First-principles data

r2SCAN+rVV10 run on Y2AsP in P4/mmm finished: density of states within about 0.2 eV of the Fermi level = 0.066 states/eV per atom
SOGGA11 run on cubic Mg7Sn in No. 225, biaxially strained by +2% in the (001) plane finished: density of states within about 0.2 eV of the Fermi level = 0.424 states/eV per atom, energy relative to the unstrained cell = 3.226 meV/atom, mean in-plane stress, positive in tension = 0.911 GPa
r2SCAN run on tetragonal Mn3Co4 in No. 139 finished: density of states within about 0.2 eV of the Fermi level = 0.733 states/eV per atom, spin polarisation near the Fermi level = 40.99 %, largest spin moment on one atom = 3.359 μB
HSE06 run on tetragonal CrTa2CN2 in No. 139 finished: density of states within about 0.2 eV of the Fermi level = 0.116 states/eV per atom, spin polarisation near the Fermi level = -15.79 %, largest spin moment on one atom = 2.849 μB
HISS run on trigonal Ti4TaCrB4 in No. 156 finished: density of states within about 0.2 eV of the Fermi level = 0.277 states/eV per atom, spin polarisation near the Fermi level = -25.47 %, largest spin moment on one atom = 3.205 μB
PBEsol run on rhombohedral Zr2VCr2N5 in No. 160 finished: density of states within about 0.2 eV of the Fermi level = 0.366 states/eV per atom, spin polarisation near the Fermi level = -26.52 %, largest spin moment on one atom = 2.252 μB
PBEsol run on trigonal BaYCu2Ga2 in No. 164, +1.2% axial strain in the [1-100] direction finished: density of states within about 0.2 eV of the Fermi level = 0.705 states/eV per atom, energy relative to the unstrained cell = 0.573 meV/atom, uniaxial stress, positive in tension = 0.833 GPa
r2SCAN run on NpCuPO in P4/nmm, +2.4% uniaxial strain along [001], other dimensions held finished: density of states within about 0.2 eV of the Fermi level = 0.938 states/eV per atom, spin polarisation near the Fermi level = 86.97 %, largest spin moment on one atom = 2.889 μB, energy relative to the unstrained cell = 4.509 meV/atom, uniaxial stress, positive in tension = 3.807 GPa
MS0 run on hexagonal Sc2S in No. 186 finished: density of states within about 0.2 eV of the Fermi level = 0.921 states/eV per atom
LDA run on A15 Cr3Rh, ε_biax = +1% in the (001) plane, all other strains zero finished: density of states within about 0.2 eV of the Fermi level = 1.683 states/eV per atom
optB88-vdW run on V5Pd in P4/mmm, +0.8% biaxial strain in the (001) plane finished: density of states within about 0.2 eV of the Fermi level = 1.164 states/eV per atom
PBEsol run on PdAg6 in R-3m finished: density of states within about 0.2 eV of the Fermi level = 0.274 states/eV per atom